Simulation summary

Na2LiWO3F3 (space group R3) | DFT (r2SCAN) | mean high-frequency relative permittivity 2.472 | n∞ (orientational average) 1.572 | signed birefringence (nε − nω) -0.105
Al3Fe4Ge (space group P4/mmm, tetragonal) | DFT (PBEsol) | mean atomic volume 11.5 Å3/atom
PdRb2H6 (space group Fm-3m, cubic), -0.8% uniaxial deformation along [110] | MGGAC | computed direct band gap 4.212 eV
VZrBr6 (space group P-31m, trigonal), pressure: 1.5 GPa | r2SCAN+D3(BJ) | lattice constant a 6.400 Å | c 6.260 Å | ρ 4.648 g/cm3 | average nearest-neighbor distance ⟨dNN⟩ 2.597 Å | smallest first-neighbour distance of zirconium 2.626 Å | longest Zr–neighbour distance in the first coordination sphere 2.626 Å
CMn2 (space group P-3m1, trigonal) | DFT (r2SCAN) | magnetization M 1.70 μB per atom
Ga4P2AsSb (space group Pmm2, orthorhombic) | DFT (PBEsol) (remark: doubtful) | harmonic mean of the directional hole effective masses 0.108 mₑ
L12 TiCo3 (space group Pm-3m), -1.2% biaxial strain in the (111) plane | DFT (r2SCAN) (remark: doubtful) | magnetization M 0.69 μB per atom
TeO3 (space group R-3c, rhombohedral), +2.4% biaxial strain parallel to (0001), zero out-of-plane strain | DFT (PBEsol) | ΔE vs. the undeformed cell 6.513 meV per atom | mean biaxial stress (tension positive) 3.837 GPa